Computed values

Q: What does r²SCAN+rVV10 give for TlSe-type In0.5Ga0.5Te [I4/mcm, #140]?
A: The crystal density is 6.12 g/cm3, the decomposition energy ΔEd (compound minus competing phases) is 79 meV atom⁻¹, the energy of cohesion is 3.02 eV per atom and the D(EF) is 0.05 per eV per atom.

Q: What does r²SCAN+rVV10 give for tetragonal SrCdSbP [P4/nmm, #129]?
A: The atomic volume is 26 A^3/atom.

Task: estimate the r²SCAN+rVV10 result for orthorhombic lithium strontium arsenide (LiSrAs) [Pnma, #62].
Answer: electron effective mass m* 0.49 m0

Task: estimate the DFT (PBEsol) result for B2 LiMg [Pm-3m].
Answer: square-wire resistivity ρ (w = 8 nm, T = 300 K) 15.3 uOhm cm and ρph(300 K) × density 8.8 μΩ cm g/cm³

Q: What does r²SCAN, of the electrons alone, at long wavelengths give for rhombohedral magnesium zirconium oxide (MgZrO3) [R3c, #161]?
A: The n is 2.004 and the Δn is 0.038.

Experimentally, Rb2LiYBr6 (phase not stated) has a density of 3.8 g/cm³ (Ce-doped).
Task: estimate the r2SCAN meta-GGA result for Rb2LiYBr6 [I4/m].
Answer: crystal density 3.79 g/cm3, decomposition energy ΔEd (compound minus competing phases) -2 meV atom⁻¹ and energy of cohesion 3.56 eV per atom

Task: estimate the r²SCAN+rVV10 result for monoclinic sodium beryllium bromide (NaBeBr3) [C2/c, #15].
Answer: atomic volume 26 A^3/atom

Q: What does r²SCAN+D3 give for monoclinic SbClF2 [P21/m, #11]?
A: The E_f is -2.0 eV per atom.

Task: estimate the r2SCAN meta-GGA result for monoclinic Lu6(BO3)4(CO3)2(C2O4) [P21/c, #14] (remark: without LO-TO splitting).
Answer: top zone-centre optical mode 1700 cm^-1

Q: What does r2SCAN meta-GGA give for β-Nb2C [P-31m]?
A: The atomic volume is 14 A^3/atom.

Task: estimate the r²SCAN+rVV10 result for tetragonal ZrO(C4O4) [P4/m, #83].
Answer: magnetic moment 0.0 μ_B/atom

Task: estimate the r²SCAN+rVV10 result for cubic tin chloride (SnCl4) [P-43m, #215] (element: Cl).
Answer: electric field gradient Vzz at the Cl site 24.86 10²¹ V/m², Cl quadrupolar asymmetry parameter ηQ 0.00, ³⁵Cl NQCC 49.11 MHz and ³⁵Cl NQR frequency 24.56 MHz

In the lab, FeS2 (pyrite, Pa-3) shows a thermal conductivity of 38.9 W/(m K) (single crystal, 295 K).
Q: What does Boltzmann equation in r²SCAN give for orthorhombic FeS2?
A: The orientation-averaged phonon thermal conductivity at room temperature from r²SCAN Boltzmann transport calculations is 58.50 W/(m K) and the κL (r2SCAN, T = 300 K, grain size 50 nm) is 26.2 W/(m K).

Q: What does r2SCAN meta-GGA give for chalcopyrite MgGeAs2?
A: The E_f is -0.4 eV per atom.

Q: What does r2SCAN meta-GGA give for orthorhombic LaRuSn intermetallic [Pnma, #62]?
A: The atomic volume is 23 A^3/atom.

Task: estimate the HSE06 hybrid DFT result for tetragonal barium palladium fluoride (BaPdF4) [I4/mcm, #140].
Answer: calculated smallest direct band-gap energy Eg,dir 3.79 eV

Task: estimate the r2SCAN meta-GGA result for cubic thorium ruthenium telluride (ThRuTe) [F-43m, #216].
Answer: high-frequency dielectric constant 19.37, minimum optical vibrational frequency 102 cm^-1, ω_max(Γ) with LO–TO splitting 169 cm^-1, maximum principal refractive index n_max 4.40 and average transverse effective charge of ruthenium -5.32 e

Task: estimate the an optimally tuned hybrid (PBE-based) result for trigonal Mg3As2.
Answer: optimally tuned short-range exact-exchange fraction 28.2 % and spread of the Wannier function used for tuning 3.30 Å²

Q: What does r2SCAN meta-GGA give for hexagonal Zr2Sn intermetallic [P63/mmc, #194]?
A: The E_f is -0.5 eV per atom.

Q: What does HSE06 with spin-orbit coupling give for monoclinic InSeCl [Cm, #8]?
A: The single-axis share of the spin texture at the conduction band minimum in HSE06 is 96 %, the CBM spin splitting (HSE06) is 0.000 meV, the energy gap Eg from the HSE06 hybrid functional with spin–orbit interaction is 2.66 eV, the VB-edge spin splitting Δv from HSE06 is 46 meV, the αR (CBM, HSE06) is 0.06 eV Å and the overall proportion of CBM spin polarization along one axis from HSE06 is 83 %.

Q: What does r2SCAN meta-GGA give for trigonal Sn3SeS2 [P3, #143]?
A: The magnetic moment is 0.0 μ_B/atom.

Task: estimate the HSE06 hybrid DFT result for monoclinic NaNbO2F2 [P21/c, #14].
Answer: calculated smallest direct band-gap energy Eg,dir 5.10 eV

Task: estimate the r²SCAN+rVV10 result for NaBiS2 [P4/nmm].
Answer: crystal density 5.15 g/cm3, decomposition energy ΔEd (compound minus competing phases) 73 meV atom⁻¹ and energy of cohesion 3.28 eV per atom

Task: estimate the r²SCAN+rVV10 result for monoclinic Th2Sb2AsS [P21/m, #11].
Answer: magnetic moment 0.0 μ_B/atom